Calculated properties

formula; space group; case; theory; density of states within about 0.2 eV of the Fermi level [states/eV per atom]; spin polarisation near the Fermi level [%]; largest spin moment on one atom [μB]; energy relative to the unstrained cell [meV/atom]; shear stress [GPa]
VSn2Se6; P-3m1; [11-20], [0001] shear strain component = +2.25%; PBE+D3(BJ); 0.366; 69.00; 1.451; 0.446; 0.269